Simulation summary

- tetragonal Y8Ge5Te (space group I-4), Sb(Ge) (site 1 of 2), on 1 of 10 sublattice sites: HSE12s density of states within about 0.4 eV of the Fermi level 0.673 states/eV per atom
- tetragonal Ag3Sn intermetallic (space group I4/mmm), (100) slab, 6.3-Å-thick slab: r2SCAN density of states within about 0.2 eV of the Fermi level 0.385 states/eV per atom